Calculated properties

Al3Ni (Pnma), Cl on Al's site, the 4c Al site / DFT (r2SCAN) (remark: not checked against measurements) / formation energy relative to the most stable Cl site in the extreme Al-rich limit, where a native defect has zero formation energy: 0.67 eV / formation energy relative to the most stable Cl site in the extreme Ni-rich limit, where a native defect has zero formation energy: 0.00 eV / defect formation energy relative to the lowest-energy Cl site, with chemical potentials halfway between their extremes: 0.00 eV